Calculated properties

Within r2SCANh, Bi2Sc4O9 (P1) is found to have a magnetic moment of 0.0 μB per atom.
Fe5Ni7 (C2/m) was studied in r2SCAN, where its magnetic moment equals 1.6 μB per atom.
Sn₃TlSr₄ (Pmm2, No. 25) was studied in r2SCAN, where its magnetic moment equals 0.0 μB per atom.
Within r2SCAN+rVV10, Ba3Hf2O7 (I4/mmm) is found to have a magnetic moment of 0.0 μB per atom.
Within r2SCAN+rVV10, Ba₄P₂O (Pbca, No. 61) is found to have a magnetic moment of 0.0 μB per atom.
ScAgSe₂ (P-3m1, No. 164) was studied in r2SCANh, where its magnetic moment equals 0.0 μB per atom.
Within r2SCAN, ordered HgSe₀.₇₅S₀.₂₅ (R3m, No. 160) is found to have a magnetic moment of 0.0 μB per atom.
Within r2SCAN, RbLaTa2O7 (P4/mmm) is found to have a magnetic moment of 0.0 μB per atom.